* LaHgHfAs3 (space group P21/m): optB88-vdW calculated E_gap 0.00 eV
* CdAt2 (space group P42/nmc): r2SCAN+D3(BJ) lowest zone-centre optic mode frequency (negative when imaginary) 19.90 cm-1
* Y₃Ir₂CuAl₃ (space group P-62m): HSE06 (remark: doubtful: it includes the strain energy of another functional's geometry) enthalpy of formation -0.81 eV per atom
* Y2InS (space group R-3m): HSE06 (remark: without LO-TO splitting) highest Γ-point phonon frequency 305 cm-1